{"formula": "gaseous WO2Cl2⁺", "case": "doublet, cation of: dichlorodioxotungsten", "xc": "ωB97X-D3(BJ)", "shortest W–O bond length (central atom to ligand) [Å]": 1.671, "longest centre–ligand distance r_max(W–O) [Å]": 1.815, "W–Cl interatomic distance (central atom to ligand) [Å]": 2.184, "Cl–W–Cl angle [degrees]": 114, "smallest Cl–W–O bond angle [degrees]": 110, "widest Cl–W–O angle [degrees]": 112}
{"formula": "gaseous WO(OH)", "case": "name: hydroxooxotungsten", "xc": "ωB97X-D3(BJ)", "shortest W–O bond length (central atom to ligand) [Å]": 1.699, "longest centre–ligand distance r_max(W–O) [Å]": 1.904, "O–W–O angle [degrees]": 145}